{"formula": "CuAu-I-type GaAs0.5Sb0.5", "measured": "GaAs0.5Sb0.5 (alloy, F-43m): band gap = 0.81 eV", "xc": "HSE06", "computed smallest valence-to-conduction band gap at the same k-point [eV]": 0.674}
{"formula": "MoTa2N3", "sg": "P-6", "xc": "PBEsol", "formation enthalpy [eV atom⁻¹]": -0.96}
{"formula": "VTiSe2Te2", "case": "freestanding sheet", "xc": "PBEsol", "lattice parameter a [Å]": 3.504, "b [Å]": 6.049, "average distance from each atom to its closest neighbor [Å]": 2.557, "z_max − z_min of the atomic positions [Å]": 3.320, "minimum distance from Ti to its nearest neighbors [Å]": 2.488, "longest Ti–X distance (X = first-shell neighbor) [Å]": 2.766}
{"formula": "ZrGeTe4", "sg": "Cmc21", "xc": "SevenNet-l3i5 (machine-learned potential)", "formation enthalpy [eV atom⁻¹]": -0.53}
{"formula": "ordered Ga0.5Al0.5N", "sg": "P3m1", "case": "[1-100] axis strained uniaxially by +3.6%", "xc": "PBE", "cell volume per atom [Å3/atom]": 11.4}
{"formula": "Cd3PbSe4", "sg": "Cm", "case": "-1.2% (100) biaxial strain", "xc": "LDA", "energy difference ΔE with respect to the unstrained lattice [meV per atom]": 2.101, "mean in-plane normal stress in the tension-positive convention [GPa]": -0.885}
{"formula": "Co2ZrSi6", "sg": "P-3m1", "case": "+1% biaxial strain in the (11-20) plane", "xc": "PBE", "cell volume per atom [Å3/atom]": 14.9}
{"formula": "Zn2MgO3", "sg": "C2/m", "case": "+1.5% (001) biaxial strain", "xc": "PBEsol", "lattice parameter a [Å]": 15.85, "b [Å]": 3.056, "c-axis length [Å]": 5.168, "mass density [g/cm3]": 5.729, "average distance from each atom to its closest neighbor [Å]": 2.131, "minimum distance from O to its nearest neighbors [Å]": 2.123}
{"formula": "Al4CuCo", "sg": "P4/mmm", "xc": "WC", "DOS within ~0.2 eV of EF [states/eV per atom]": 0.507}
{"formula": "VW3S4Se4", "sg": "P-6m2", "xc": "PBE+D3(BJ)", "DOS within ~0.4 eV of EF [states/eV per atom]": 0.215, "spin polarisation of the electronic states near the Fermi level [%]": -24.72, "highest spin magnetic moment among all atomic sites [Bohr magnetons]": 0.658}
{"formula": "24R-silicon carbide", "case": "(0001)-plane biaxial strain: +1%, cell clamped out of plane", "measured": "unstrained SiC (3C, F-43m): smallest direct gap = 6.0 eV (298 K)", "xc": "GFN1-xTB (tight binding)", "computed smallest valence-to-conduction band gap at the same k-point [eV]": 2.832}
{"formula": "Ni3Fe9Lu2Sb7", "sg": "P-6", "xc": "PBE", "highest spin magnetic moment among all atomic sites [Bohr magnetons]": 2.640}